Calculated properties

formula & space group & system & theory & result \\
\hline
Fe$_5$Co$_3$Pd$_2$ & P4/mmm, no. 123 & - & DFT-PBEsol & lowest optical phonon frequency at Γ (imaginary shown as negative) 70.07 cm^-1 \\
ScAg2Zn & P4mm & (110) surface, 7.0 Å film & DFT-r2SCAN & ⟨d$_{NN}$⟩ 2.763 angstrom; separation of the film's two opposite outermost atomic planes 4.891 angstrom; min. internuclear distance 2.669 angstrom \\